hafnium triselenide (No. 11) by optPBE-vdW => density of states within about 0.4 eV of the Fermi energy 0.130 states/eV per atom
Mg$_2$Sc$_3$Ni$_3$ (No. 193), gold incorporated on the nickel sublattice (AuNi), 1 of 12 replaced by MACE-MPA-0 (machine-learned potential) => energy of substitution -0.73 eV
USbS (No. 129), (100) surface plane, 6.0 Å slab by SevenNet-l3i5 (machine-learned potential) => surface energy σ 0.75 J/m^2
KInSbH (No. 160) by GGA-PBEsol => enthalpy of formation -0.26 eV atom⁻¹
LiFeO$_3$ (No. 148) by r²SCAN => cell length a 4.823 Å, lattice parameter c 13.77 Å
NbWS$_3$Se (No. 156) by DFT-LDA => density of states within about 0.4 eV of the Fermi energy 0.389 states/eV per atom
InGa$_6$As$_3$Sb$_4$ (No. 44), neutral antimony vacancy defect (VSb) (site 4 of 4), 28-atom host supercell by HSE (remark: doubtful) => calculated occupied-unoccupied gap 0.000 eV
Cs$_3$Rb$_2$AuBiSb (No. 160) by PET-OMAD-S (machine-learned potential) => G$_H$ 6.81 GPa, modulus of elasticity (Hill average) 17.58 GPa, largest normal-mode wavenumber at the simulation cell's Brillouin-zone center 159.5 cm^-1, Cs$_3$Rb$_2$AuBi$_2$–Cs$_3$Rb$_2$AuSb$_2$ mixing energy (R$\bar{3}$m endmembers as reference) -0.132 meV per atom, Hill-averaged Poisson ratio 0.291, v$_L$ (polycrystal) 2.070 km s⁻¹